Simulation summary

NbO$_5$V [P4/nmm, no. 129] / PET-MAD-S 1.6 (machine-learned potential) / atomic volume: 14 Å³/atom
Cd$_2$SrTe$_4$Y [P2/m, no. 10] / r²SCAN+SOC / atomic volume: 32 Å³/atom
Ge$_3$Mo$_5$ [I4/mcm, no. 140], -2.25% uniaxial strain along [110], other dimensions held / PET-OMat-S (machine-learned potential) / strain energy per atom: 9.493 meV per atom / uniaxial tensile stress (negative in compression): -9.168 GPa
Al$_5$Co$_2$Ir$_2$Rh [P4/mmm, no. 123], on the lattice of RhCo2Ni2Al5 / MACE-MPA-0 (machine-learned potential) / isotropic shear modulus μ (Hill approximation): 144.7 GPa / Young's modulus (Voigt–Reuss–Hill average): 373.4 GPa / C$_{11}$: 474.8 GPa / C$_{12}$: 207.9 GPa / C$_{13}$: 216.3 GPa / C$_{33}$: 448.5 GPa
GaN$_2$Ti$_3$ [P6$_3$/mmc, no. 194], at 2.5 GPa / MGGAC / DOS within ~0.4 eV of E$_F$: 0.462 states/eV per atom
Co3Si [P63/mmc], -1.5% uniaxial strain along [1-100] / GGA-PBEsol / DOS within ~0.2 eV of E$_F$: 1.103 states/eV per atom / strain energy per atom: 2.772 meV per atom / uniaxial tensile stress (negative in compression): -5.958 GPa
HfN$_3$NbTa [P3m1, no. 156] / PET-OMat-S (machine-learned potential) / lowest zone-centre optic mode frequency (negative when imaginary): 89.23 1/cm
BeHg$_3$S$_4$ [P$\bar{4}$3m, no. 215] / DFT-LDA / formation energy per atom: -0.5 eV/atom
PtTi2Se2Te4 [P-6m2], on the lattice of PtMo2Se2Te4 / mBEEF / DOS within ~0.2 eV of E$_F$: 0.558 states/eV per atom
Ag$_2$Cl$_6$Ir [R$\bar{3}$, no. 148] / BEEF-vdW / DOS within ~0.2 eV of E$_F$: 1.099 states/eV per atom
FePt$_5$ [C2/m, no. 12], -1% biaxial strain in the (100) plane / GGA-PBEsol / atomic volume: 14 Å³/atom
C$_{22}$H$_{18}$O$_2$ [P$\bar{1}$, no. 2] / rVV10 (remark: doubtful) / hole effective mass (harmonic mean over directions): 3.850 mₑ